DFT results

r2SCAN+rVV10 predicts that a regular Al-Sn bond near the interface of amorphous Al2O3 on SnO(001) (0.7 Å into the SnO from interface 1, total charge 0, reaction: Al-Sn + H2O → Al-OH + H-Sn) (remark: one path at one site in one model; an end point may not be fully relaxed; the reactants have a lower arrangement; not checked against measurements) has an EIS − E(site⁰) − E(H2O, gas) of -0.56 eV.

r2SCAN+rVV10 gives an O vacancy near the interface of amorphous SiO2 on amorphous InGaZnO4 (model 2) (1.8 Å into the amorphous SiO2 from interface 1, total charge 0, reaction: Si-Si + H2O → Si-OH + H-Si) (remark: one path at one site in one model; the bonds that change differ from those named; may include a change elsewhere in the stack; not checked against measurements) an EIS − E(site⁰) − E(H2O, gas) of -0.72 eV and a final-state energy relative to the isolated neutral site and gas-phase H2O of -3.00 eV.